Computed values

crystal & symmetry & theory & computed electronic band gap [eV] \\
\hline
trigonal CHfMo & P31m, no. 157 & HSE06 & 0.00 \\
wulfenite (PbMoO4) & I41/a & HSE06 & 3.75 \\